Calculated properties

CdGeBr4 (C2/m) by BEEF-vdW -> calculated direct band gap 3.001 eV